First-principles data

Crystal & Case & Functional & Remark & Result \\
\hline
O dopant at the fcc-Cu Σ7(111) twist GB & areal solute density 1/1.16 nm⁻² & RPBE & only its sign in r2SCAN was checked against measurements & Δ(2γ_int) per solute atom in the Rice-Wang model, solute at its most stable site on either fracture surface (negative = embrittling) -1.17 eV \\
Co substituting for Ru at the metastable form of the coincidence interface of RuAl(110) with O-terminated α-quartz SiO2(0001) & solute coverage 1 atom per 1.26 nm², 10:6 coincidence cell, 0° rotation, SiO₂ strained 1.1% and -1% & GGA-PBEsol & the same calculation in r2SCAN missed its lab check; an idealized interface, with no sites tried inside the SiO2; the partner has distorted; the clean interface may be only metastable; the interface was relaxed in a higher electronic state; the conductor would break within itself first; the fracture surfaces are metastable; the bare oxygen-rich face may have a lower form & Rice-Wang change in work of separation per solute atom, solute on the RuAl fracture surface (negative if embrittling) 0.18 eV \\
Nb at the Σ13 symmetric tilt grain boundary of bcc Mo with boundary plane (431) and tilt axis [1̄11] & areal solute density 1/1.01 nm⁻² & GGA-PBEsol & only its sign in r2SCAN was checked against measurements & Δ(2γ_int) per solute atom in the Rice-Wang model, solute at its most stable site on either fracture surface (negative = embrittling) 0.10 eV \\
interstitial N at the Σ11 (113)[1-10] symmetric tilt grain boundary in L12 Al3Sc & areal solute density 1/1.11 nm⁻² & r²SCAN & not checked against measurements & Δ(2γ_int) per solute atom in the Rice-Wang model, solute at its most stable site on either fracture surface (negative = embrittling) -0.28 eV; change in the Griffith work of interfacial separation due to the solute (most stable site on either fracture surface) -0.04 J/m2; free-surface segregation energy ΔE_seg^FS in Al₃Sc, relative to the solute on an interstitial bulk site, for the most stable site on either fracture surface (negative = segregation favored) -0.97 eV \\